Crystal	Symmetry	Functional	Bulk resistivity times mean free path along the axis where the product is largest [×10⁻¹⁶ Ω m²]
Nb2PtTe6	C2/m	r2SCAN+rVV10	336
orthorhombic Cu$_{2}$AsS$_{3}$	Cmc2$_{1}$	DFT (r2SCAN)	39.3
orthorhombic Fe$_{3}$Nb$_{4}$Si$_{5}$	Amm2	DFT (r2SCAN)	61.2
tetragonal Al$_{6}$AuBa	P4/mmm	DFT (r2SCAN)	32.7